Computed values

Hg3ZnSe3Te [Pmm2] by Stillinger-Weber (force field) → bulk modulus B0 53 GPa
NiSiP2 [P-4m2] by PBEsol+DMFT → long-time d-shell moment in the paramagnet (maximum over sites) 0.085 μB, maximum short-time (τ = 0) d-shell moment 1.019 μB, quasiparticle mass renormalization 1.235
CH4As2O [P-421m], pressure: 3 GPa by PBEsol+D3(BJ) → hole effective mass (harmonic mean over directions) 1.470 m₀
ScRhGa [Pnma], on the lattice of ScRhSi by v2-sregTM → calculated band gap 0.00 eV
NaLiHfF6 [P312] by TPSS (remark: doubtful) → electron effective mass m* 4.93 m₀
Pt3Ni2CuAl6 [Cmmm] by AM05 → calculated band gap 0.00 eV
Ru3Co2 [I4/mmm], -1.2% uniaxial strain parallel to [001] by PBEsol+DMFT → calculated band gap 0.00 eV
Rb4CuAu3O8 [Cm], pressure: 2 GPa by DFT-HSE06 (remark: doubtful: two programs disagree under PBEsol) → calculated band gap 2.46 eV
BaSbH [P1], -3% biaxial strain in the (010) plane by DFT-PBEsol (remark: doubtful) → strain energy Es 8.803 meV/atom
MgCdZn4Se6 [P3m1] by DFT-PBEsol → hole effective mass (harmonic mean over directions) 0.341 m₀
Zn4GaAlO7 [P63/mmc], keeping the Zn4InAlO7 lattice by DFT-r2SCAN → calculated band gap 1.60 eV
C7H7ClO4 [P-1] by OFR2 → calculated smallest direct gap 2.823 eV